Relaxed structures from a DFT study of the aqueous half-reaction [V(NH3)(H2O)5]³⁺ + e⁻ ⇌ [V(NH3)(H2O)5]²⁺

They can include metastable forms and fragments. Learned potentials proposed many of the starting structures.

A dissolved species (13 H, 1 N, 5 O and 1 V atoms, charge +2, quartet), relaxed in B3LYP-D4 in a continuum of water:
20
pbc="F F F"
V 0.019 0.05 0.14
N -0.409 -0.359 -1.967
H -1.406 -0.291 -2.191
H 0.068 0.29 -2.6
H -0.12 -1.297 -2.26
O 2.054 0.652 -0.293
O 0.654 -1.991 0.462
O 0.428 0.517 2.227
O -0.603 2.104 -0.121
O -1.975 -0.521 0.765
H 2.641 -0.01 -0.693
H 2.171 1.455 -0.825
H 1.056 -2.474 -0.279
H 1.234 -2.157 1.222
H -0.056 0.019 2.905
H 1.355 0.519 2.517
H -0.827 2.597 0.685
H -1.319 2.296 -0.748
H -2.713 0.034 0.465
H -2.251 -1.434 0.587

A dissolved species (13 H, 1 N, 5 O and 1 V atoms, charge +2, quartet), relaxed in B3LYP-D4 in a continuum of water:
20
pbc="F F F"
V -0.099 -0.034 -0.014
N 1.111 1.552 0.892
H 0.611 2.444 0.952
H 1.972 1.746 0.371
H 1.403 1.33 1.848
O 0.952 -1.52 1.155
O -1.339 -1.576 -0.921
O 1.313 -0.234 -1.645
O -1.218 1.446 -1.125
O -1.579 0.092 1.562
H -1.805 1.119 -1.825
H -2.08 0.921 1.632
H -1.923 -2.083 -0.334
H 0.841 -2.45 0.899
H 1.877 -1.024 -1.65
H -0.721 2.178 -1.526
H 1.905 -1.404 1.302
H -1.282 -0.106 2.464
H -0.904 -2.234 -1.487
H 0.965 -0.16 -2.548

A dissolved species (13 H, 1 N, 5 O and 1 V atoms, charge +2, quartet), relaxed in B3LYP-D4 in a continuum of water:
20
pbc="F F F"
V 0.034 0.055 -0.027
N 1.234 -1.75 -0.348
H 1.037 -2.199 -1.248
H 2.24 -1.559 -0.347
H 1.082 -2.468 0.366
O -1.118 1.873 0.294
O 0.83 0.902 -1.856
O 1.67 0.975 1.05
O -1.588 -0.797 -1.176
O -0.76 -0.767 1.813
H -1.741 -1.754 -1.12
H -1.88 1.82 0.894
H -1.701 -1.006 1.822
H 2.186 0.421 1.657
H 0.216 1.016 -2.6
H -1.435 2.353 -0.487
H -0.616 -0.254 2.625
H 1.467 1.783 1.547
H 1.308 1.744 -1.784
H -2.463 -0.388 -1.074

A dissolved species (13 H, 1 N, 5 O and 1 V atoms, charge +2, quartet), relaxed in B3LYP-D4 in a continuum of water:
20
pbc="F F F"
V 0.04 0.017 -0.014
N -1.12 -1.438 1.142
H -0.959 -2.401 0.833
H -2.133 -1.293 1.094
H -0.88 -1.419 2.138
O 1.101 1.518 -1.184
O 1.332 -1.565 -0.74
O 1.398 0.283 1.652
O -1.169 1.63 0.776
O -1.222 -0.281 -1.747
H -1.219 2.438 0.241
H 1.566 1.214 -1.981
H 1.21 -1.836 -1.664
H 2.35 0.244 1.467
H -2.048 -0.779 -1.637
H 1.274 1.081 2.191
H 2.289 -1.444 -0.631
H -2.084 1.437 1.036
H -1.465 0.511 -2.254
H 1.738 2.081 -0.716

A dissolved species with 12 outer waters (37 H, 1 N, 17 O and 1 V atoms, charge +2, quartet), relaxed in B3LYP-D4 in a continuum of water:
56
pbc="F F F"
V 0.758 -0.224 0.817
N 0.229 -1.553 2.49
H 0.431 -2.539 2.303
H -0.772 -1.501 2.701
H 0.721 -1.319 3.355
O 1.263 1.132 -0.844
O 2.32 -1.583 0.151
O 2.233 0.762 2.073
O -0.809 1.14 1.475
O -0.605 -1.306 -0.433
H -1.229 1.679 0.76
H 2.204 1.079 -1.138
H 2.345 -1.671 -0.83
H 3.139 0.707 1.692
H -1.077 -2.087 -0.049
H 2.027 1.705 2.241
H 3.202 -1.228 0.396
H -1.561 0.635 1.888
H -1.281 -0.763 -0.897
H 1.089 2.093 -0.687
O -2.268 0.365 -1.923
H -1.541 0.279 -2.577
H -2.119 1.241 -1.5
O -1.814 2.714 -0.539
H -0.992 3.257 -0.582
H -2.535 3.325 -0.325
O 2.405 -1.524 -2.618
H 1.599 -1.082 -2.974
H 2.603 -2.26 -3.217
O 4.508 0.063 0.729
H 4.475 0.375 -0.206
H 5.444 -0.036 0.96
O -4.093 -0.737 -0.013
H -3.499 -0.445 -0.733
H -4.246 -1.693 -0.175
O -1.825 -3.479 0.642
H -2.738 -3.578 0.286
H -1.369 -4.299 0.4
O 0.691 3.739 -0.297
H 0.825 3.746 0.682
H 1.193 4.484 -0.659
O 3.803 0.698 -1.815
H 4.182 1.26 -2.508
H 3.488 -0.123 -2.262
O 0.856 3.146 2.356
H 0.665 3.686 3.138
H 0.114 2.503 2.271
O -4.422 -3.509 -0.335
H -5.105 -3.928 0.212
H -4.571 -3.851 -1.232
O 0.234 0.134 -3.197
H 0.432 0.731 -3.935
H 0.557 0.603 -2.388
O -2.809 -0.407 2.369
H -3.308 -0.545 1.521
H -3.446 -0.006 2.98

A dissolved species with 12 outer waters (37 H, 1 N, 17 O and 1 V atoms, charge +2, quartet), relaxed in B3LYP-D4 in a continuum of water:
56
pbc="F F F"
V -0.067 0.136 0.392
N -1.355 -1.149 1.632
H -1.785 -1.935 1.14
H -2.125 -0.63 2.059
H -0.824 -1.557 2.405
O 1.328 1.397 -0.685
O 1.357 -1.504 0.148
O 1.005 0.656 2.207
O -1.493 1.758 0.657
O -1.047 -0.432 -1.467
H -1.497 2.411 -0.096
H 1.491 1.262 -1.645
H 1.531 -1.675 -0.806
H 1.961 0.441 2.114
H -1.949 -0.832 -1.363
H 0.923 1.609 2.425
H 2.216 -1.263 0.574
H -2.42 1.408 0.71
H -1.135 0.298 -2.128
H 1.303 2.37 -0.532
O 1.088 4.068 -0.077
H 1.822 4.701 -0.091
H 0.82 3.966 0.867
O 3.436 -0.453 1.556
H 4.075 0.073 1.051
H 3.966 -0.967 2.214
O 1.094 -1.746 -2.566
H 0.189 -1.45 -2.304
H 0.983 -2.571 -3.062
O -1.347 3.542 -1.357
H -0.471 3.881 -1.077
H -1.165 2.941 -2.115
O -3.445 -1.563 -0.968
H -4.051 -1.736 -1.704
H -3.159 -2.454 -0.631
O -0.929 1.604 -3.292
H -1.415 1.581 -4.13
H 0.013 1.409 -3.513
O 1.669 0.797 -3.361
H 2.454 0.987 -3.896
H 1.619 -0.184 -3.26
O 0.173 -3.988 0.597
H 0.302 -4.264 1.517
H 0.611 -3.108 0.531
O -3.977 0.661 0.611
H -3.853 -0.181 0.114
H -4.357 0.4 1.464
O 0.082 3.254 2.337
H -0.684 2.811 1.901
H -0.28 3.77 3.072
O -2.496 -3.926 -0.051
H -2.962 -4.292 0.716
H -1.536 -3.951 0.192
O 4.892 -1.872 3.382
H 4.638 -1.679 4.299
H 4.782 -2.832 3.296
